crystal, case, functional, remark, static permittivity perpendicular to c (at fixed strain), static permittivity along c (at fixed strain)
wurtzite Al0.75Sc0.25N with Si on 6.25% of the cation sites and compensating vacancies on 2.08% of the cation sites, "stress-free, one quasi-random Al32Sc12Si3N48 cell", r2SCAN+rVV10, -, 9.26, 12.28
wurtzite ZnO with Li on 4.17% of the cation sites and B on 4.17% of the cation sites, "stress-free, one quasi-random Zn44Li2B2O48 cell", DFT (LDA), not checked against measurements, 9.44, 9.98
Be-doped wurtzite ZnO with Be on 41.7% of cation sites, "0 GPa, Zn28Be20O48 quasirandom supercell, single configuration", DFT-r2SCAN, not checked against measurements, 9.11, 9.52
Y-doped wurtzite Ga0.75Sc0.25N with Y on 12.5% of cation sites, "0 GPa, Ga30Sc12Y6N48 quasirandom supercell, single configuration", r2SCAN+rVV10, not checked against measurements, 11.16, 15.09
wurtzite GaN with Be on 8.33% of the cation sites and O on 8.33% of the anion sites, "stress-free, one quasi-random Ga44Be4N44O4 cell", r2SCAN+rVV10, not checked against measurements, 10.20, 11.13
La-doped wurtzite Al0.67Sc0.33N with La on 16.7% of cation sites, "(0001)-oriented film at -3% biaxial strain, single Al24Sc16La8N48 special quasirandom structure", r2SCAN+rVV10, not checked against measurements, 13.91, 16.10
Ga-doped wurtzite Al0.67Sc0.33N with Ga on 16.7% of cation sites, "(0001)-oriented film at +1% biaxial strain, single Al24Sc16Ga8N48 special quasirandom structure", DFT (LDA), not checked against measurements, 10.24, 14.80
wurtzite-structure GaN containing 4.17 at.% calcium and 4.17 at.% titanium relative to total cations, "0 GPa, Ga44Ca2Ti2N48 quasirandom supercell, single configuration", r2SCAN+rVV10, not checked against measurements, 10.04, 11.25